Formula; Space group; Case; Functional; Remark; Result
Zr substituting for Ni at the Σ9 (221)[1-10] symmetric tilt grain boundary in CsCl-type NiAl; -; one Zr atom per 0.25 nm² of boundary, pulled along its normal at 0 K with the lateral lattice held, 56-site bicrystal 4.0 Å across at its narrowest with boundaries 14 Å apart; PBEsol; "not checked against measurements; a lower structure of the boundary may exist; a rearranged structure's, as it gave way in part first, so it may depend much on the loading steps; usually a few % past an instability"; peak normal stress σ_max in an ab initio tensile test 18.8 GPa
Co1 Si2; Fm-3m; fluorite structure, uniaxial tension along [110], all other stress components relaxed; RPBE; "the same calculation in r2SCAN missed its lab check; in r2SCAN an instability sets in before the peak; the crystal gives way abruptly"; ideal strength in tension (first peak of the true stress vs. strain curve) 23.3 GPa
Rh; Fm-3m; under uniaxial tension along [111], all other stress components relaxed; r2SCAN; "this method missed its lab check; run without spin, though a magnetic state lies lower at the highest stress; in r2SCAN an instability sets in before the peak"; "ideal strength in tension (first peak of the true stress vs. strain curve) 39.7 GPa; σ_ideal/E 0.082"
Cu; Fm-3m; stretched along [111] with all other stress components relaxed to a constant 4 GPa hydrostatic pressure, stress and strain in excess of their hydrostatic values; r2SCAN; "not checked against measurements; in r2SCAN an instability sets in before the peak"; "ideal strength in tension (first peak of the true stress vs. strain curve) 27.7 GPa; engineering tensile strain at peak stress 22.5 %"
Si; Fd-3m; under uniaxial tension along [221], all other stress components relaxed; PBEsol; the same calculation in r2SCAN missed its lab check; ideal strength in tension (first peak of the true stress vs. strain curve) 18.7 GPa
Mo; Im-3m; under uniaxial tension along [210], all other stress components relaxed; r2SCAN; this method missed its lab check; "ideal strength in tension (first peak of the true stress vs. strain curve) 27.1 GPa; σ_ideal/E 0.083"
As1 Ga1; F-43m; stretched along [111] with all other stress components relaxed to a constant 4 GPa hydrostatic pressure, stress and strain in excess of their hydrostatic values; PBEsol; not checked against measurements; "ideal strength in tension (first peak of the true stress vs. strain curve) 17.6 GPa; engineering tensile strain at peak stress 20 %"
Pt; Fm-3m; under uniaxial tension along [110], all other stress components relaxed; r2SCAN; "this method missed its lab check; a lower, probably false magnetic state was set aside; sensitive to the electronic smearing"; "ideal strength in tension (first peak of the true stress vs. strain curve) 1.71 GPa; σ_ideal/E 0.012"
Cd1 Te1; F-43m; under uniaxial tension along [111], all other stress components relaxed; PBEsol; the same calculation in r2SCAN missed its lab check; ideal strength in tension (first peak of the true stress vs. strain curve) 7.03 GPa
Ta; Im-3m; stretched along [100] with all other stress components relaxed to a constant 8 GPa hydrostatic pressure, stress and strain in excess of their hydrostatic values; RPBE; not checked against measurements; "ideal strength in tension (first peak of the true stress vs. strain curve) 14.3 GPa; engineering tensile strain at peak stress 16.6 %"
Mo1 Si2; I4/mmm; C11b, tension ∥ [001], all other σ_ij = 0; RPBE; "the same calculation in r2SCAN missed its lab check; in r2SCAN an instability sets in before the peak"; ideal strength in tension (first peak of the true stress vs. strain curve) 33.4 GPa
In; I4/mmm; body-centred tetragonal structure, in tension along [100], other stresses relaxed; r2SCAN; "this method missed its lab check; in r2SCAN the structure is unstable, or nearly so, even before it's strained; so low a stress is rough, and there may be a later peak; the functionals may not fail in the same way; earlier instabilities weren't tested; the crystal gives way abruptly"; ideal strength in tension (first peak of the true stress vs. strain curve) 0.30 GPa
Ge; Fd-3m; stretched along [100] with all other stress components relaxed to a constant 4 GPa hydrostatic pressure, stress and strain in excess of their hydrostatic values; HSE06 on r2SCAN geometries; "not checked against measurements; a rough estimate, from a coarse k-mesh"; ideal strength in tension, estimated at the strain where the r2SCAN stress peaks 22.5 GPa
Ga2O3; C2/m; β-gallia-type structure, axes b < c < a, β = 104°, in tension along [010], other stresses relaxed; PBEsol; "the same calculation in r2SCAN missed its lab check; in r2SCAN an instability sets in before the peak"; ideal strength in tension (first peak of the true stress vs. strain curve) 23.0 GPa
a perfect crystal of hcp Ru; -; pulled normal to (10-12) at 0 K with the lateral lattice held and no shear, in its smallest cell, which allows no slip; r2SCAN; not checked against measurements; peak normal stress σ_max in an ab initio tensile test 40.9 GPa
Ga1 N1; P63mc; periodically ordered alloy containing 1 In_Ga per 6 Ga lattice sites, wurtzite phase, neutral Ga5InN6 cell with P31m symmetry, under uniaxial tensile stress in the [0001] direction; RPBE; "not checked against measurements; earlier instabilities weren't tested"; "ideal strength in tension (first peak of the true stress vs. strain curve) 23.4 GPa; engineering tensile strain at peak stress 11.6 %; solute-induced relative change in the host's ideal strength in tension -10.6 %"
the Σ3 (111)[1-10] symmetric tilt grain boundary in bcc W; -; pulled along its normal at 0 K with the lateral lattice held, 30-site bicrystal 4.5 Å across at its narrowest with boundaries 14 Å apart, 450 eV cutoff; r2SCAN; "not checked against measurements; usually a few % past an instability"; peak normal stress σ_max in an ab initio tensile test 46.6 GPa
Al; Fm-3m; in tension along [211], other stresses relaxed; PBEsol; "the same calculation in r2SCAN missed its lab check; in r2SCAN an instability sets in before the peak"; ideal strength in tension (first peak of the true stress vs. strain curve) 7.43 GPa
O3 Sr1 Ti1; Pm-3m; cubic perovskite structure, in tension along [111], other stresses relaxed; RPBE; "the same calculation in r2SCAN missed its lab check; in r2SCAN the structure is unstable, or nearly so, even before it's strained; another distortion may set in much earlier; earlier instabilities weren't tested"; ideal strength in tension (first peak of the true stress vs. strain curve) 50.5 GPa
N1 Ti1; Fm-3m; relaxed [100] tensile loading at a fixed hydrostatic pressure of −2 GPa, stress and strain measured from equilibrium at that pressure; r2SCAN; "not checked against measurements; in r2SCAN an instability sets in before the peak"; "ideal strength in tension (first peak of the true stress vs. strain curve) 32.5 GPa; engineering tensile strain at peak stress 15 %"
C1 Si1; P63mc; polytype 4H, tensile axis [10-11], other σ_ij = 0; PBEsol; the same calculation in r2SCAN missed its lab check; ideal strength in tension (first peak of the true stress vs. strain curve) 52.5 GPa
Hf1 N1; Fm-3m; under uniaxial tension along [100], all other stress components relaxed; PBEsol; "the same calculation in r2SCAN missed its lab check; in r2SCAN an instability sets in before the peak"; ideal strength in tension (first peak of the true stress vs. strain curve) 31.6 GPa
Al2 Pt1; Fm-3m; fluorite structure, uniaxial tension along [111], all other stress components relaxed; PBEsol; "the same calculation in r2SCAN missed its lab check; in r2SCAN an instability sets in before the peak"; ideal strength in tension (first peak of the true stress vs. strain curve) 17.3 GPa
Ir; Fm-3m; under uniaxial tension along [211], all other stress components relaxed; r2SCAN; "this method missed its lab check; in r2SCAN an instability sets in before the peak"; "ideal strength in tension (first peak of the true stress vs. strain curve) 42.0 GPa; σ_ideal/E 0.068"